Simulation summary

single-silanol-terminated (101) surface of α-cristobalite SiO₂ with a hydroxyl density of 4.9 nm⁻², etch step (*O)2SiF2 + CHF3(g) → (*O)SiF3 + *OCHF2 (CHF3 breaking the Si-O back bond; once the site has reacted with 1 HF), computational cell spanning 1.63 nm² in the surface plane | HSE06-D3(BJ)//r2SCAN+rVV10 with a ωB97M-V cluster correction (remark: r2SCAN+rVV10 missed its lab check on barriers) | E(TS) − E(adsorbed reactants) 2.52 eV | barrier height relative to the separated reactants 2.27 eV | E_a,rev 2.21 eV | effective activation energy E_a,eff (greatest rise from any state to any later state) 2.52 eV